Ni3Pt3Al2 [Fmmm] was studied in GGA-PBEsol, where its net magnetic moment equals 0.13 μB/atom.
tetragonal BiNbZr2 [P4/mmm] was studied in MACE-MPA-0 (machine-learned potential), where its lowest optical phonon at the zone centre (negative if imaginary) equals 91.97 cm⁻¹.
tetragonal Cu2FePt [I-4m2] was studied in GGA-PBEsol, where its formation energy equals -0.06 eV/atom.
monoclinic HfSe4Te4Zr3 [Cm] was studied in HSE06+D3(BJ), where its density of states within about 0.4 eV of the Fermi level equals 0.130 states/eV per atom.